DFT results

[DFT-PBEsol] GeSi₃O₈ (space group Cmmm), neutral point defect V_{Si} (site 2 of 2), 24-atom simulation cell (remark: doubtful: the moment doesn't fit the electron count, so bands are partly filled on this k-mesh): computed largest gap near E_F = 3.940 eV, computed E_LUMO − E_HOMO = 0.000 eV
[DFT (LDA)] Ge₄SeS₃ (space group Cm), point defect Ga_{Ge} (site 1 of 3), 1-in-16 replacement: computed largest gap near E_F = 0.484 eV, computed E_LUMO − E_HOMO = 0.000 eV
[PBEsol+D3(BJ)] 2H-PbI₂ (space group P-3m1), point defect Sb_{Pb}, doped at 1 in 9, biaxially strained by -0.75% in the (0001) plane: computed largest gap near E_F = 1.948 eV, computed E_LUMO − E_HOMO = 0.000 eV [expt.: undoped PbI2 (P-3m1): band gap 2.3 eV]
[DFT-PBE] BP (space group Imm2), point defect As_{P}, doped at 1 in 16, biaxially strained by -1.2% in the (110) plane: computed largest gap near E_F = 1.158 eV, computed E_LUMO − E_HOMO = 1.158 eV [expt.: undoped BP (F-43m): band gap 2.0 eV (298 K)]
[DFT-PBEsol] Rb₂GeS₃ (space group C2/m), point defect Br_{S} (site 1 of 3), 5.56% Br doping: computed largest gap near E_F = 1.191 eV, computed E_LUMO − E_HOMO = 0.303 eV
[DFT-PBEsol] Ge3Si3N8 (space group P-6), In substituting for Ge, 1 in 6 (remark: doubtful: the moment doesn't fit the electron count, so bands are partly filled on this k-mesh): computed largest gap near E_F = 2.761 eV, computed E_LUMO − E_HOMO = 0.000 eV
[r2SCAN+D4] InSbSTe₂ (space group R3m), point defect As_{Te} (6-fold site), 1-in-14 replacement (remark: doubtful: the cells may differ in a second way, such as a distortion that only some of them made, so their differences needn't come from the stated change): computed largest gap near E_F = 0.655 eV
[PBE0] Mo3WS8 (space group Imm2), Cr substituting for Mo (site 2 of 2), 1 in 6: computed largest gap near E_F = 1.481 eV, computed E_LUMO − E_HOMO = 1.481 eV
[HSEsol] luzonite-type Ga₃InAs₄, neutral point defect Asᵢ, 32-atom simulation cell: computed largest gap near E_F = 0.278 eV, computed E_LUMO − E_HOMO = 0.278 eV, net spin magnetic moment per cell = 1 Bohr magnetons, maximum local spin moment = 0.144 Bohr magnetons [expt.: In0.25Ga0.75As (alloy, F-43m): band gap 1.18 eV (film, strained on GaAs, optical measurement)]
[PBE+D3] Ga₄SeS₃ (space group Imm2), neutral point defect V_{Se}, 32-atom simulation cell: computed largest gap near E_F = 0.562 eV, computed E_LUMO − E_HOMO = 0.562 eV
[DFT-PBE] Ge₂STe (space group Cm), biaxially strained by -2% in the (100) plane, i.e. {0001} in hexagonal notation: computed largest gap near E_F = 0.398 eV, computed E_LUMO − E_HOMO = 0.398 eV
[HSE06@PBE] ZnMg₄O₅ (space group C2/m): computed largest gap near E_F = 5.480 eV, computed E_LUMO − E_HOMO = 5.480 eV